First-principles data

LAK predicts that InGaNAs (R3m, rhombohedral) (remark: doubtful: the k-mesh, or the interpolation on it, may be too coarse) has a density of states within about 0.2 eV of the Fermi energy of 0.069 states/eV per atom.

PBE predicts that RuIr4Co3 (P2, monoclinic) (shear strain of +2.25% between the [001] and [010] directions) has a density of states within about 0.2 eV of the Fermi energy of 1.374 states/eV per atom, a spin polarization around the Fermi energy of -1.18 % and a largest on-site spin moment of 1.452 μB.

GFN1-xTB (tight binding) predicts that Ge2SiC (P-4m2, tetragonal) has a density of states within about 0.2 eV of the Fermi energy of 0.088 states/eV per atom.

r2SCAN predicts that MnFeCo2 (P4mm, tetragonal) (uniaxially strained by +0.5% along [100]) has a density of states within about 0.2 eV of the Fermi energy of 0.727 states/eV per atom, a mean Fermi velocity ⟨vF⟩ of 3.324 10⁵ m/s, a spin polarization around the Fermi energy of -34.32 % and a largest on-site spin moment of 2.988 μB.

r2SCAN gives Pb2BiVO6 (P4/mmm) (remark: not the ground state) a density of states within about 0.2 eV of the Fermi energy of 0.080 states/eV per atom, a spin polarization around the Fermi energy of 43.18 % and a largest on-site spin moment of 1.020 μB.

PBE predicts that Ru3Ni (Cmc21, orthorhombic) (uniaxially strained by -1% along [001]) has a density of states within about 0.2 eV of the Fermi energy of 1.078 states/eV per atom, an E_strain of 1.574 meV/atom and a uniaxial stress (tension positive) of -4.089 GPa.

PBEsol gives GeSi2C2Sn (Imm2, orthorhombic) a density of states within about 0.2 eV of the Fermi energy of 0.249 states/eV per atom.

revPBE gives delta-titanium(III) nitride ((001) biaxial strain, ε∥ = +3.6%, ε⊥ = 0) a density of states within about 0.2 eV of the Fermi energy of 0.474 states/eV per atom and a mean Fermi velocity ⟨vF⟩ of 6.443 10⁵ m/s.

PBE gives ordered Hf0.5Ti0.5C (Pmmn, orthorhombic) (+0.75% (010) biaxial strain) a density of states within about 0.2 eV of the Fermi energy of 0.147 states/eV per atom, an E_strain of 1.906 meV/atom and an average of the two in-plane principal stresses (tension taken as positive) of 4.002 GPa.

PBEsol gives Co2NiCu2 (R3m, rhombohedral) a density of states within about 0.2 eV of the Fermi energy of 0.763 states/eV per atom, a spin polarization around the Fermi energy of -54.46 % and a largest on-site spin moment of 1.606 μB.

r2SCAN predicts that Hg2SnSe2Te (P3m1, trigonal) (under 1.5 GPa) (remark: doubtful) has a density of states within about 0.2 eV of the Fermi energy of 0.211 states/eV per atom.

PBE gives AgSb3 (Pm-3m, cubic) a density of states within about 0.2 eV of the Fermi energy of 0.619 states/eV per atom, a c11 of 47.99 GPa, a c12 of 64.50 GPa and a c44 of -1.77 GPa.